Computed values

evGW@r2SCAN run on Ga2SbP (space group P-4m2) finished: calculated band gap = 1.0 eV